Simulation summary

- cyclo[CH(O)CHCHCHCHCH](ads) + O(ads) → cyclo[CCHCH(O)CHCHCH](ads) + OH(ads) on Ru(10-15): r²SCAN+rVV10//rev-vdW-DF2 (remark: the same calculation in rev-vdW-DF2 missed its lab check) ΔE‡ from the separately adsorbed reactants 1.24 eV
- MoCl4* + B* -> MoCl3* + BCl* on Mo (321): optB88-vdW//rev-vdW-DF2 (remark: the same calculation in rev-vdW-DF2 missed its lab check; a lower path, on which other bonds change too, may exist; a reactant or product has no intact minimum) ΔE‡ from the separately adsorbed reactants 1.05 eV